Simulation summary

Formula	Symmetry	System	Method	Remark	Result
monoclinic RbGeF2Cl	P21/m	(010)-oriented surface, slab thickness = 15.0 Å	HSE06	-	calculated smallest direct gap 4.690 eV
monoclinic Zr6N5	C2/m	-	r2SCAN	-	ΔH_f -1.8 eV/atom
monoclinic ordered In0.625Ga0.375Te0.5Se0.5	Cm	-	r2SCAN+D3(BJ)	-	V/N 29 A^3/atom
monoclinic WTiHfGe6	P2	neutral Ti antisite on the W site (TiW), 36-site supercell	HSE06	-	DOS within ~0.4 eV of E_F 0.250 states/eV per atom
orthorhombic Hg4PbSe5	Imm2	(100)-oriented surface, slab thickness = 8.8 Å	r2SCAN	-	calculated electronic band gap 1.2 eV
monoclinic Mo3TiS7Se	Pm	S-site Cl (ClS) (site 6 of 7), 1 out of 28	r2SCAN+D3(BJ)-ATM	-	DOS within ~0.4 eV of E_F 0.275 states/eV per atom
InGa3N3As	Cm	-	r2SCAN+D4	-	V/N 15 A^3/atom
InAl2AsSb2	Imm2	-	PBEsol	-	calculated electronic band gap 0.7 eV
cubic PbHgNaSb	F-43m	-	vdW-DF3-opt2	-	Poisson's ratio (Hill) 0.377
monoclinic ordered MoSnSe2.5S1.5	Pm	-	PET-OMAD-S (machine-learned potential)	doubtful: it includes the strain energy of another functional's geometry	ΔH_f -0.3 eV/atom
cubic Cu6CaO8	Fm-3m	O-site Cl (ClO), 1 out of 32	vdW-DF2	-	energy of substitution 1.6 eV
orthorhombic Cu4AgNi3	Pmm2	-	EAM (force field)	-	V/N 12 A^3/atom
CuZn8	I4/mmm	(100) surface, 8.0 Å film	PBEsol	-	work function 4.3 eV
monoclinic ScY2H3I6	Cm	-	PET-OMat-S+D3(BJ) (machine-learned potential)	-	ΔH_f -1.4 eV/atom
CrPd2Au	P4/mmm	-	PET-OMat-S (machine-learned potential)	-	V/N 16 A^3/atom
tetragonal Cu2BaO2	I41/amd	Ba-site Y (YBa), 1 out of 6	HSE06	-	calculated maximum bandgap in the neighbourhood of the Fermi energy 2.095 eV; calculated HOMO-LUMO gap 0.000 eV
Mg2YSnN	P4/mmm	neutral Mg-on-Y antisite, 30-atom cell	r2SCAN	-	DOS within ~0.4 eV of E_F 0.121 states/eV per atom
rhombohedral Ag3Cs3P2	R-3m	Ag-site Cd (CdAg), 1 out of 12	r2SCAN	doubtful	energy of substitution 0.8 eV
monoclinic VNbO5	P21/m	(010)-oriented surface, slab thickness = 9.2 Å	HSE06	-	ionisation energy 7.7 eV
tetragonal PbB2Se4	I422	-	HSE06	-	calculated maximum bandgap in the neighbourhood of the Fermi energy 2.495 eV; calculated HOMO-LUMO gap 2.495 eV
PtAgCuAl3	Pmm2	Fe substituting for Cu, 1 in 4	HSE06	-	DOS within ~0.4 eV of E_F 0.347 states/eV per atom; degree of spin polarisation around E_F -0.95 %; total spin moment per cell 2.062 Bohr magnetons; largest local magnetic moment (spin contribution) 2.614 Bohr magnetons
monoclinic Zn2Ca3Sr4	C2/m	(010)-oriented surface, slab thickness = 8.5 Å	HSE06	-	calculated electronic band gap 0.0 eV
ZnNi2Mo	-	(110)-oriented film, roughly 7 Å in thickness, outermost Mo sites occupied by W	vdW-DF-cx	-	calculated electronic band gap 0.0 eV
orthorhombic HfCa2O4	Pbam	Hf-site Bi (BiHf), 1 out of 4	OFR2	doubtful	total spin moment per cell 0.499 Bohr magnetons; largest local magnetic moment (spin contribution) 0.090 Bohr magnetons
tetragonal Nb7SrO9	P4/mmm	neutral vacant O site (VO) (site 2 of 4), 34-site supercell	r2SCAN	-	mean outward relaxation of the nearest neighbours around the defect -0.064 Å; largest atomic shift in the host crystal 0.068 Å
rhombohedral Al2Ga3ScN6	R3	neutral vacant Al site (VAl) (site 1 of 2), 48-atom supercell, elemental reference states	r2SCAN+rVV10	-	energy of formation 9.6 eV
orthorhombic SnCaBa	Pnma	(001)-oriented surface, slab thickness = 9.6 Å	PBEsol	-	calculated electronic band gap 0.3 eV
K4BeP2	R-3m	(11-20) surface, 13.8 Å film	HSEsol	-	calculated smallest direct gap 1.055 eV
orthorhombic ZrCaO3	Pnma	Ca-site Er (ErCa), 1 out of 8	SevenNet-0+D3(BJ) (machine-learned potential)	-	energy of substitution -0.4 eV
Heusler ScPd2Al	Fm-3m	Si substituting for Al, 1 in 8	mBEEF	-	DOS within ~0.4 eV of E_F 0.456 states/eV per atom
tetragonal NiCuLaGe2	P4/nmm	(100)-oriented surface, slab thickness = 4.2 Å	PBEsol	-	work function 3.1 eV
monoclinic Al2Cu3Au2	C2/m	(001)-oriented surface, slab thickness = 18.9 Å	PBEsol	-	E_surf 1.3 J/m^2